LDA predicts that monoclinic Cs₃KAu₂Bi₂ (Pm) (remark: doubtful: it relaxed to a cell whose proportions differ from the given one's by over 8%) has an energy of mixing from Cs2AuBi and K2AuBi in the Cmcm structure of 5.784 meV/atom.